According to OFR2, ordered Sn1.5Si2.5Pb3 (R3m, no. 160) has a N(E) within ~0.4 eV of E_F of 0.234 states/eV per atom.

According to DFT (r2SCAN), Re7Nb6 (R-3m, no. 166) has a N(E) within ~0.4 eV of E_F of 0.894 states/eV per atom.

When Mn2N (Pbcn) is measured, the ordered moment is 1.6 μB (orthorhombic, for Mn, 120 K). At the DFT (PBEsol) level, ζ-dimanganese nitride shows a N(E) within ~0.4 eV of E_F of 0.931 states/eV per atom, a spin polarization near the Fermi level of 9.34 % and a maximum site-projected spin moment of 1.664 μB.

At the WC level, HfSc5N5 (C2/m, no. 12) (P = 9 GPa) shows a N(E) within ~0.4 eV of E_F of 0.274 states/eV per atom.

According to HISS, Ga2CuTe4 (C2, no. 5) has a N(E) within ~0.4 eV of E_F of 0.454 states/eV per atom.

At the BEEF-vdW level, CdNi3 (I4/mmm, no. 139) (ferromagnetic (100) planes stacked antiferromagnetically) (remark: doubtful: the run may have ended in a false, metastable or unconverged electronic or spin state) shows a N(E) within ~0.4 eV of E_F of 1.300 states/eV per atom and a maximum site-projected spin moment of 0.381 μB.

At the rev-vdW-DF2 level, Mo2NbSnS8 (P-6m2, no. 187) shows a N(E) within ~0.4 eV of E_F of 0.259 states/eV per atom.

According to TM, AlW2ZrC2 (P6_3/mmc, no. 194) (remark: doubtful: the average over energy may be far from the value at the Fermi level itself, and can even change the other way) has a N(E) within ~0.4 eV of E_F of 0.444 states/eV per atom.

According to TM, ordered Zr0.875Ti0.125Si (Cm, no. 8) has a N(E) within ~0.4 eV of E_F of 0.328 states/eV per atom.

According to r2SCAN+D3(BJ), SnHfSe2Te2 (P3m1, no. 156) (P = 1.5 GPa) has a N(E) within ~0.4 eV of E_F of 0.208 states/eV per atom.

At the hybrid DFT (HSE06) level, Zr2VCo2Cu (P-1) shows a N(E) within ~0.4 eV of E_F of 0.697 states/eV per atom.

At the DFT (PBEsol) level, AlNiCo8Nb2 (P3m1, no. 156) shows a N(E) within ~0.4 eV of E_F of 1.376 states/eV per atom, a spin polarization near the Fermi level of -11.20 % and a maximum site-projected spin moment of 1.074 μB.